rhombohedral La1 Mn1 Ni2 (R-3m)
functional: DFT-r2SCAN
absolute value of the nuclear quadrupole coupling constant of manganese: 66.9 MHz
frequency of the uppermost Mn NQR line: 20.1 MHz
electric field gradient (EFG) Vzz at nickel nuclei: 3.58 ×10²¹ V/m²
quadrupole asymmetry parameter for nickel: 0.20
absolute value of the nuclear quadrupole coupling constant of nickel: 14.0 MHz
frequency of the uppermost Ni NQR line: 7.05 MHz

hexagonal Mn1 Si1 V1 (P-62m)
functional: DFT-r2SCAN
absolute value of the nuclear quadrupole coupling constant of manganese: 9.29 MHz
frequency of the uppermost Mn NQR line: 2.57 MHz

orthorhombic Cu2 O4 Zn1 (Pbcm)
functional: DFT-r2SCAN
absolute value of the nuclear quadrupole coupling constant of zinc: 10.4 MHz
frequency of the uppermost Zn NQR line: 2.77 MHz

rhombohedral Al1 Mg2 Ni3 (R-3m)
functional: DFT-r2SCAN
absolute value of the nuclear quadrupole coupling constant of nickel: 19.9 MHz
frequency of the uppermost Ni NQR line: 10.5 MHz
electric field gradient (EFG) Vzz at aluminum nuclei: -3.87 ×10²¹ V/m²
quadrupole asymmetry parameter for aluminum: 0.00
absolute value of the nuclear quadrupole coupling constant of aluminum: 13.7 MHz
frequency of the uppermost Al NQR line: 4.11 MHz

TiAuB (Cmcm)
functional: DFT-r2SCAN
absolute value of the nuclear quadrupole coupling constant of boron: 0.505 MHz
frequency of the uppermost B NQR line: 0.269 MHz

tetragonal Al1 Ga1 Pd2 Sr1 (P4/nmm)
functional: DFT-r2SCAN
absolute value of the nuclear quadrupole coupling constant of gallium: 11.2 MHz
frequency of the uppermost Ga NQR line: 5.62 MHz
electric field gradient (EFG) Vzz at aluminum nuclei: -0.28 ×10²¹ V/m²
quadrupole asymmetry parameter for aluminum: 0.00
absolute value of the nuclear quadrupole coupling constant of aluminum: 1.00 MHz
frequency of the uppermost Al NQR line: 0.301 MHz

triclinic C4H5ON2I (P-1)
functional: r2SCAN+rVV10
absolute value of the nuclear quadrupole coupling constant of iodine: 1927 MHz
frequency of the uppermost I NQR line: 578 MHz

rhombohedral Al2 Ge1 Ni1 O6 (R3)
functional: r2SCAN+U
absolute value of the nuclear quadrupole coupling constant of germanium: 6.07 MHz
frequency of the uppermost Ge NQR line: 1.01 MHz